Calculated properties

Formula; Space group; System; Functional; Result
InGa₃S₄; Pnma, no. 62; -; r²SCAN+rVV10; "shear modulus G 22 GPa; Young's modulus of elasticity 53 GPa"
ScP3O9; Cc; -; Boltzmann equation in r²SCAN; "off-diagonal share of the lattice thermal conductivity at 300 K from r2SCAN Boltzmann transport 34.79 %; lattice thermal conductivity anisotropy κ_max/κ_min at 300 K (r2SCAN) 1.3; κ_lat along the lowest-conductivity axis (T = 300 K, r²SCAN) 1.41 W/mK; average frequency-normalised phonon broadening at 300 K at the r2SCAN level 3.6 %; mean κ_lat at T = 300 K obtained by solving the phonon Boltzmann equation with r2SCAN force constants 1.59 W/mK"
SrRhSi3; I4mm; (101) surface; r²SCAN; surface energy per unit area 1.15 J m⁻²
CsKAs; R-3m; -; r²SCAN+rVV10; "shear modulus G 8 GPa; Young's modulus of elasticity 21 GPa"